Computed values

At the TPSS level, Ge substituting for Al in MnAl12 (space group Im-3) (1 in 24) (remark: doubtful: it includes the strain energy of another functional's geometry) shows a substitutional energy of 0.23 eV.
According to PET-OMAD-S (machine-learned potential), substitutional silicon on the iridium site (SiIr) in tetragonal IrZr$_2$ (space group I4/mcm, no. 140) (sublattice concentration 1/8) has a substitutional energy of -0.23 eV.
According to PBE, the (11-20) surface of Al2CS (space group P3m1) (5.2 Å film) has an ionization energy of 4.51 eV.
At the PBEsol level, a neutral vacant indium site (VIn) (site 4 of 4) in monoclinic GaIn$_4$P$_2$As$_3$ (space group Cm, no. 8) (30-atom host supercell) (remark: doubtful: the moment doesn't fit the electron count, so bands are partly filled on this k-mesh) shows a net spin magnetization integrated over the cell of 0.555 Bohr magnetons and a largest on-site spin moment of 0.077 Bohr magnetons.
According to PBE, rhombohedral GaAuMg$_2$Li$_4$ (space group R3m, no. 160) has a formation energy per atom of -0.34 eV per atom.
At the r2SCAN level, chalcopyrite silver indium telluride shows a lattice parameter a of 6.515 Å, a c lattice constant of 12.84 Å, a ρ$_{calc}$ of 5.826 g/cm3, a mean nearest-neighbour distance of 2.801 Å and a shortest interatomic distance of 2.794 Å. As measured, it has a = 6.42, c = 12.59 Å (chalcopyrite, 298 K) and a density of 6.05 g/cm³ (chalcopyrite, 298 K).
At the PBE level, the (100) surface of TaWMo (space group Fmm2) (7.9 Å film) shows a density of states N(E) averaged over approximately E$_F$ ± 0.2 eV of 0.956 states/eV per atom.
According to WC, the (110) surface plane of L21 SnFeRu$_2$ (4.3 Å thick film) has a net magnetic moment μ of 0.69 μB/atom.
At the WC level, S phase (Al$_2$CuMg) shows a density of states N(E) averaged over approximately E$_F$ ± 0.4 eV of 0.271 states/eV per atom.
According to PW91, zinc-blende SiGe (space group F-43m) (remark: doubtful: it includes the strain energy of another functional's geometry) has a formation energy per atom of 0.03 eV per atom.
According to MS2, trigonal Pt$_2$S$_3$Te (space group P3m1, no. 156) has a density of states N(E) averaged over approximately E$_F$ ± 0.4 eV of 0.198 states/eV per atom.
According to PET-MAD-S 1.6+D3(BJ) (machine-learned potential), orthorhombic HgCd$_2$SeTe$_2$ (space group Imm2, no. 44) has an incompressibility of 43 GPa.
At the PBE+D3(BJ) level, MgZnSnSiO6 (space group R3) (remark: doubtful: it includes the strain energy of another functional's geometry) shows an alloy formation enthalpy from the R3 parent compounds MgZnSn$_2$O$_6$ and MgZnSi$_2$O$_6$ of 32.89 meV per atom.
At the PBEsol level, a neutral vacant lead site (VPb) (site 2 of 2) in monoclinic SnPb$_4$Se$_5$ (space group C2/m, no. 12) (30-atom host supercell) (remark: doubtful: the moment doesn't fit the electron count, so bands are partly filled on this k-mesh) shows a net spin magnetization integrated over the cell of 0.723 Bohr magnetons and a largest on-site spin moment of 0.055 Bohr magnetons.
According to PET-MAD-S 1.6 (machine-learned potential), the (100) surface of InGa2Sb3 (space group I-4m2) (4.4 Å film) has a specific surface energy of 0.44 J/m2.
At the PBE level, the (010) surface plane of monoclinic Co$_2$VTiSi$_2$ (space group P2$_1$/m, no. 11) (5.4 Å thick film) shows a work function Φ of 4.73 eV.
According to SevenNet-0 (machine-learned potential), a neutral Co-on-Ni antisite in CoNiSi4 (space group R-3m) (24-atom cell, from the pure elements) has a formation energy of -0.30 eV.
At the MACE-MPA-0 (machine-learned potential) level, a neutral vacant gallium site (VGa) in rhombohedral GaYO$_3$ (space group R32, no. 155) (pure-element reservoirs, 40-atom supercell) shows a formation energy of 6.55 eV.
According to PBEsol, a neutral N vacancy (site 3 of 6) in In2Ga3AlN6 (space group P3m1) (48-atom cell) (remark: doubtful) has a theoretical largest E$_g$ near the Fermi energy of 0.628 eV.
At the rigid-ion Morse (force field) level, orthorhombic SnGeO$_4$ (space group Pnc2, no. 30) shows an alloy formation enthalpy from the Pbcn parent compounds SnO$_2$ and GeO$_2$ of 21.99 meV per atom.
At the PBE level, the (100) surface of rutile VO2 (space group P42/mnm) (6.8 Å film) shows a specific surface energy of 0.67 J/m2.
According to PBE+D3, the (100) surface plane of monoclinic Zn$_2$Mg$_3$O$_5$ (space group C2/m, no. 12) (17.5 Å thick film) (remark: doubtful: it includes the strain energy of another functional's geometry) has a specific surface energy of 2.93 J/m2.
According to LDA, an ultrathin sheet of monoclinic SnGeBi$_4$Te$_8$ (space group C2/m, no. 12) (2-layer-thick film) has an ionization energy of 5.15 eV.
According to PBEsol, InAlAsBi (space group Pmm2) has a mean atomic volume of 29.8 A^3/atom.